a Ge dangling bond back-bonded to three Ge atoms near the SiO2/Ge(001) interface (0.7 Å into the Ge from interface 1, total charge 0, reaction: Ge• + HF → Ge-F + H) was studied in HSE06 hybrid DFT (remark: one path at one site in one model; the released atom ends up bonded, not free; an end point may not be fully relaxed; not checked against measurements), where its initial-state energy relative to the isolated neutral dangling bond and gas-phase HF equals -0.10 eV, its saddle-point energy relative to the neutral dangling bond and HF at infinite separation equals 1.76 eV, its EFS relative to neutral DB + HF(g) equals 0.59 eV and its ΔE_rxn (separated reactants → separated products) equals 1.42 eV.